| Compound | Case | Method | Remark | Result |
|---|---|---|---|---|
| gas-phase ion-pair formation e⁻ + BH(OMe) → BH⁻ + OCH3⁺ (rearranged) + e⁻ | - | r²SCAN-D4//ωB97X-D3(BJ) | not checked against measurements | E$_{th}$ (thermochemical, 0 K) 12.29 eV |
| hydrogenated amorphous silicon nitride (SiN:H) with 20% H (modelled as Si44N62H26) | one Ar atom, at one cell's bottleneck, in a ring of 6 Si and 6 N atoms, centred 1.03 Å from the nearest atom of the undisturbed glass, closest contact Ar to H 2.16 Å | r²SCAN+rVV10 | the glass is a bond-switching model | hopping distance for the barrier crossing 5.4 angstrom; maximum displacement of any glass atom between the initial and final states of the hop 1.1 angstrom; migration energy E$_m$ for that individual jump from its shallower side, computed with coarser settings 1.93 eV; saddle-point energy of that single hop relative to its lower-energy endpoint (lower-precision settings) 3.56 eV |